Calculated properties

Au3 Ge1 K1 in P4/nmm by r2SCAN => D_calc 10.26 g/cm^3, E_compound − E_competing phases 4 meV atom⁻¹, cohesive energy per atom 3.26 eV/atom, DOS(EF) 0.21 per eV per atom
manganese metastannate (MnSnO3) in R3c by r2SCAN+U+rVV10 => D_calc 6.28 g/cm^3, E_compound − E_competing phases 9 meV atom⁻¹
Hg8Cd3TaTe8S4 in Cm by r2SCAN+rVV10 => D_calc 7.18 g/cm^3, E_compound − E_competing phases 197 meV atom⁻¹, cohesive energy per atom 2.33 eV/atom, DOS(EF) 0.16 per eV per atom
Zr2Pd2Au in Cmcm by r2SCAN => D_calc 10.74 g/cm^3, E_compound − E_competing phases 38 meV atom⁻¹, cohesive energy per atom 5.30 eV/atom, DOS(EF) 0.58 per eV per atom
BaSi2 in I41/amd by r2SCAN => D_calc 4.14 g/cm^3, E_compound − E_competing phases 74 meV atom⁻¹, cohesive energy per atom 4.17 eV/atom, DOS(EF) 0.32 per eV per atom; vs observed: BaSi2 (orthorhombic BaSi2 type, Pnma): density 3.68 g/cm³
vacancy-ordered double perovskite rubidium hexachlorozirconate by r2SCAN+rVV10 => D_calc 3.10 g/cm^3, E_compound − E_competing phases -133 meV atom⁻¹, cohesive energy per atom 4.07 eV/atom; vs observed: density 2.94 g/cm³ (298 K)
Ho4 Os1 Te1 in Pnma by r2SCAN+rVV10 => D_calc 10.63 g/cm^3, E_compound − E_competing phases 0 meV atom⁻¹, DOS(EF) 0.71 per eV per atom
TiV5C4 in C2/m by r2SCAN => D_calc 5.55 g/cm^3, E_compound − E_competing phases 80 meV atom⁻¹, cohesive energy per atom 6.45 eV/atom, DOS(EF) 0.52 per eV per atom